Computed values

We ran DFT-HSE06 on Fe2Co7Ni3 (space group Cm) and found that its density of states within about 0.4 eV of the Fermi level is 0.350 states/eV per atom, its spin polarisation near the Fermi level is -38.06 % and its largest spin moment on one atom is 3.197 μB.
When NbWMn4 (space group P-3m1) is calculated with r²SCAN+SOC (remark: doubtful: the average over energy may be far from the value at the Fermi level itself, and can even change the other way), the density of states within about 0.4 eV of the Fermi level is 1.291 states/eV per atom.
We ran DFT-PBEsol on Ba2SrCu3In9 (space group Fmm2) and found that its density of states within about 0.4 eV of the Fermi level is 0.425 states/eV per atom.
We ran AM05 on In5AlAs3Sb3 (space group Amm2) and found that its density of states within about 0.4 eV of the Fermi level is 0.354 states/eV per atom.
We ran DFT-r2SCAN on Ba6Sr5CaMg4 (space group C2/m) and found that its density of states within about 0.4 eV of the Fermi level is 1.175 states/eV per atom.
When Co5Cu2Al7 (space group P4/mmm) is calculated with DFT-r2SCAN, the density of states within about 0.4 eV of the Fermi level is 0.382 states/eV per atom.
We ran DFT-PBEsol on ZrNi8 (space group I4/mmm) (spins alternating (001) planes) and found that its density of states within about 0.4 eV of the Fermi level is 1.584 states/eV per atom, its largest spin moment on one atom is 0.000 μB and its energy relative to the ferromagnetic start is 3.49 meV per Ni atom.
When D022 VPt3 (space group I4/mmm) (spins alternating (001) planes) is calculated with DFT-PBEsol, the density of states within about 0.4 eV of the Fermi level is 0.970 states/eV per atom, the largest spin moment on one atom is 0.493 μB and the energy relative to the ferromagnetic start is -2.28 meV per V atom. Experimentally, VPt3 (phase not stated) has an ordered moment of 1 μB (for V, 1.7 K, atomically ordered).
When VMoRh10 (space group Imm2) is calculated with DFT-PBEsol, the density of states within about 0.4 eV of the Fermi level is 1.078 states/eV per atom.
When NbMo2CrN4 (space group P3m1) (P3m1 order with 14% unlike pairs) is calculated with LAK, the density of states within about 0.4 eV of the Fermi level is 0.548 states/eV per atom.
When Hf7AlC2N2 (space group Pmm2) is calculated with DFT-PBEsol, the density of states within about 0.4 eV of the Fermi level is 0.482 states/eV per atom.
When In2SnSe (space group Pmn21) is calculated with BEEF-vdW (remark: doubtful), the density of states within about 0.4 eV of the Fermi level is 0.147 states/eV per atom.